Calculated properties

Within BEEF-vdW against the same mixture relaxed again, CaAu6Al4 (space group P-6m2) (compare: mixture) is found to have an energy in BEEF-vdW above the mixture of its competing phases of 25 meV per atom.
Within BEEF-vdW against the same mixture relaxed again, antiperovskite CInLa3 (compare: mixture) is found to have an energy in BEEF-vdW above the mixture of its competing phases of 13 meV per atom.
Within BEEF-vdW against the same mixture relaxed again, tetragonal InSb2Se (space group P4/mmm) (compare: mixture) (remark: relaxed again to a volume 8% larger than its try's) is found to have an energy in BEEF-vdW above the mixture of its competing phases of 127 meV per atom.
LaPdSb2 (space group P4/nmm) (compare: mixture) was studied in BEEF-vdW against the same mixture relaxed again, where its energy in BEEF-vdW above the mixture of its competing phases equals -23 meV per atom.
Within BEEF-vdW against the same mixture relaxed again, hexagonal Hf5Si3 (space group P6_3/mcm) (compare: mixture) is found to have an energy in BEEF-vdW above the mixture of its competing phases of 41 meV per atom.
monoclinic NbS4Ta (space group Pm) (compare: mixture) was studied in BEEF-vdW against the same mixture relaxed again, where its energy in BEEF-vdW above the mixture of its competing phases equals -4 meV per atom.
Within BEEF-vdW against the same mixture relaxed again, orthorhombic Ag6InSb (space group Pmm2) (compare: mixture) is found to have an energy in BEEF-vdW above the mixture of its competing phases of 30 meV per atom.
Within BEEF-vdW against the same mixture relaxed again, HfCuSiAs (space group P4/nmm) (compare: mixture) is found to have an energy in BEEF-vdW above the mixture of its competing phases of -13 meV per atom.
hexagonal Co6Ge6Mg (space group P6/mmm) (compare: mixture) was studied in BEEF-vdW against the same mixture relaxed again, where its energy in BEEF-vdW above the mixture of its competing phases equals 5 meV per atom.
Within BEEF-vdW against the same mixture relaxed again, orthorhombic B3V2 (space group Cmcm) (compare: mixture) is found to have an energy in BEEF-vdW above the mixture of its competing phases of 1 meV per atom.
Within BEEF-vdW against the same mixture relaxed again, cubic tantalum(II) oxide (TaO) (space group Pm-3m) (compare: mixture) is found to have an energy in BEEF-vdW above the mixture of its competing phases of 26 meV per atom.
Within BEEF-vdW against the same mixture relaxed again, hexagonal NiPrSb (space group P6_3/mmc) (compare: mixture) is found to have an energy in BEEF-vdW above the mixture of its competing phases of -26 meV per atom.
monoclinic Ge2RhZr2 (space group C2/m) (compare: mixture) was studied in BEEF-vdW against the same mixture relaxed again, where its energy in BEEF-vdW above the mixture of its competing phases equals 36 meV per atom.
hexagonal OSb3Zr5 (space group P6_3/mcm) (compare: mixture) was studied in BEEF-vdW against the same mixture relaxed again, where its energy in BEEF-vdW above the mixture of its competing phases equals 70 meV per atom.